With r2SCAN+U, we obtain for YCr(BO3)2 (space group R-3, no. 148) a principal component of the electric field gradient at the boron site of 2.79 ×10²¹ V/m², a η_Q(B) of 0.00, a B quadrupolar coupling constant C_Q (absolute value) of 2.73 MHz, a highest-frequency B NQR line of 1.37 MHz, a principal component of the electric field gradient at the oxygen site of -6.31 ×10²¹ V/m² and a η_Q(O) of 0.88.
With r2SCAN meta-GGA, we obtain for Cu2CoGa (space group F-43m, no. 216) an average volume of copper atoms by Bader partitioning of 11.7 Å³, an average volume of cobalt atoms by Bader partitioning of 11.9 Å³ and an average volume of gallium atoms by Bader partitioning of 12.5 Å³.
With r2SCAN+rVV10, we obtain for TaNi2Te2Se (space group P21/m, no. 11) an abs. cross section per particle volume (small sphere in water, 400–700 nm) of 11 μm²/μm³ and an abs. cross section per particle volume (small sphere in water, 700–1350 nm) of 4.5 μm²/μm³.
Calculations on C24H38N4NiO4P2S4 (space group P-1) with r2SCAN+rVV10 yield a mean net atomic charge of N from Bader analysis of -1.07 e, a mean net atomic charge of H from Bader analysis of 0.04 e, a mean net atomic charge of Ni from Bader analysis of 1.02 e, a mean net atomic charge of C from Bader analysis of 0.21 e, a mean net atomic charge of P from Bader analysis of 2.88 e and a mean net atomic charge of O from Bader analysis of -1.36 e.